Computed values

B2GP-PLYP-D3(BJ)//ωB97X-D3(BJ) predicts that gaseous Sb(OMe)2 (name: dimethoxoantimony) (remark: not checked against measurements) has a vertical ionization potential of 7.53 eV, an adiabatic IE of 6.90 eV, an electron affinity at the fixed neutral geometry of 0.86 eV, an adiabatic electron affinity of 1.12 eV and a vertical detachment energy (VDE) of the anion of 1.24 eV.
CCSD(T)//ωB97X-D3(BJ) gives gaseous InMe2(NH2) (name: amidodimethylindium) (remark: not checked against measurements) a vertical ionization potential of 8.83 eV, an adiabatic IE of 8.11 eV, an adiabatic electron affinity of 0.24 eV and a vertical detachment energy (VDE) of the anion of 0.92 eV.
PBE0-D3(BJ)//ωB97X-D3(BJ) predicts that gaseous RuO2I (name: iododioxoruthenium) (remark: not checked against measurements) has a vertical ionization potential of 9.72 eV and an adiabatic electron affinity of 3.33 eV.
r²SCAN-D4//ωB97X-D3(BJ) gives gaseous RuBr2(CO)3 (name: dibromotricarbonylruthenium) (remark: not checked against measurements) a vertical ionization potential of 9.04 eV, an adiabatic IE of 8.90 eV, an electron affinity at the fixed neutral geometry of 2.39 eV, an adiabatic electron affinity of 2.93 eV and a vertical detachment energy (VDE) of the anion of 3.17 eV.
PBE0-D3(BJ)//ωB97X-D3(BJ) predicts that gaseous AlH2(NH2) (name: amidodihydridoaluminium) has a vertical ionization potential of 10.02 eV.
CCSD(T)//ωB97X-D3(BJ) predicts that gaseous SnCl2(OMe) (name: dichloro(methoxo)tin) (remark: not checked against measurements) has a vertical ionization potential of 9.14 eV, an adiabatic IE of 8.27 eV, an electron affinity at the fixed neutral geometry of 3.04 eV, an adiabatic electron affinity of 3.87 eV and a vertical detachment energy (VDE) of the anion of 4.48 eV.
ωB97M-V//ωB97X-D3(BJ) predicts that gaseous CHFBr (name: bromofluoromethyl radical) (remark: not checked against measurements) has a vertical ionization potential of 8.99 eV, an electron affinity at the fixed neutral geometry of 0.24 eV, an adiabatic electron affinity of 1.39 eV and a vertical detachment energy (VDE) of the anion of 2.62 eV.
CCSD(T)//ωB97X-D3(BJ) predicts that gaseous GeCl(NH2) (name: amidochlorogermanium) (remark: not checked against measurements) has a vertical ionization potential of 10.02 eV, an adiabatic IE of 9.55 eV, an electron affinity at the fixed neutral geometry of 0.08 eV, an adiabatic electron affinity of 0.51 eV and a vertical detachment energy (VDE) of the anion of 1.34 eV.